Simulation summary

HSEsol run on WAg(001) surface in Cmme, film 9.3 angstroms in thickness finished: calculated energy gap = 0.00 eV